Computed values

Ta solute at the Σ11 (113)/[1-10] symmetrical tilt grain boundary of bcc Mo, on a Mo site at a distance of 2.7 Å from the grain boundary plane, 1 solute atom per 0.99 nm² of boundary by DFT-r2SCAN (remark: this method missed its lab check) -> E_seg relative to a substitutional site in bulk Mo (negative if bound) -0.06 eV
platinum at the coincidence-lattice interface between the (001) faces of Mo and TiN, areal solute density 1/0.79 nm⁻², commensurate 8:9 surface cells, θ = 45°, ε(TiN) = -0.7%, -0.7% by DFT-PBEsol (remark: not checked against measurements; an idealized interface, with no sites tried inside the TiN) -> lowest segregation energy, referenced to a substitutional site in bulk Mo (negative values favour segregation) -2.67 eV